DFT results

- ordered Cd0.8Hg0.2Se in #186: Stillinger-Weber (force field) lowest optical phonon at the zone centre (negative if imaginary) 18.75 cm⁻¹